## tetragonal Co2Cu3Ni3 (space group P4mm, no. 99), +2% biaxial strain in the (110) plane, other dimensions held
PBEsol results
remark: doubtful
density of states within about 0.2 eV of the Fermi energy: 1.085 states/eV per atom
highest spin moment of any atom: 1.642 μB
energy difference ΔE with respect to the unstrained lattice: 10.56 meV/atom

## trigonal CuS2V (space group P-3m1, no. 164)
r2SCAN results
remark: not the ground state
net spin moment: 0.50 μ_B/atom